DFT results

Within optB88-vdW, D024 ZrPd3 is found to have a calculated band gap of 0.00 eV.
Within r2SCAN, the (100) face of Co2PdNi in I-4m2 (3.6-Å-thick slab) is found to have a calculated band gap of 0.00 eV.
Within HISS, the (110) face of Li8Pb3 in C2/m (4.0-Å-thick slab) is found to have a calculated band gap of 0.00 eV.
Within PBEsol, the (010) face of Mo2Si3C5 in Imm2 (22.9-Å-thick slab) is found to have a calculated band gap of 0.00 eV.